Calculated properties

| crystal | symmetry | theory | elastic constant C33 [GPa] | elastic constant C44 [GPa] | median energy of the optical transitions [eV] | Poisson's ratio (Hill average) | longitudinal speed of sound in a polycrystal [km/s] | transverse speed of sound in a polycrystal [km/s] |
|---|---|---|---|---|---|---|---|---|
| AgF$_{4}$La | No. 123 | PBEsol | 93.92 | 11.77 | 10.94 | 0.368 | 4.261 | 1.946 |